First-principles data

formula, system, method, computed minimum direct band gap [eV]
fresnoite (Ba2TiSi2O8), biaxially strained by +1.5% in the (001) plane, PBE, 3.764